DFT results

When single-atom B adsorbate on the Si termination of tetragonal WSi2(112) is calculated with rev-vdW-DF2 (remark: an adsorbed atom has sunk below the surface), the d(B_ads–Si_surf), shortest is 2.01 Å and the d(B_ads–W_surf), shortest is 2.45 Å.